{"formula": "gas-phase reaction Al(EtCp)(CH3)2 → Al(EtCp) + C2H6", "xc": "rev-vdW-DF2//PBE0-D3(BJ)", "remark": "not checked against measurements", "reaction enthalpy at 298 K [kJ/mol]": 38.9}
{"formula": "gas-phase reaction Pt(MeCp)Me3 + H2 → PtHMe3 + MeCpH", "xc": "CCSD(T)//PBE0-D3(BJ)", "remark": "not checked against measurements; a species has a lower, rearranged form", "reaction enthalpy at 298 K [kJ/mol]": 175.3}
{"formula": "gas-phase reaction AlCl3 + H2O → AlCl2(OH) + HCl", "xc": "ωB97M-V//PBE0-D3(BJ)", "remark": "not checked against measurements", "reaction enthalpy at 298 K [kJ/mol]": 15.1, "Gibbs energy of reaction at 298 K and 1 bar [kJ/mol]": 13, "Gibbs energy of reaction at 500 K and 1 bar [kJ/mol]": 11, "Gibbs energy of reaction at 700 K and 1 bar [kJ/mol]": 8}
{"formula": "gas-phase reaction InF3 + H2S → InF2(SH) + HF", "xc": "CCSD(T)//PBE0-D3(BJ)", "remark": "not checked against measurements", "reaction enthalpy at 298 K [kJ/mol]": -53.2}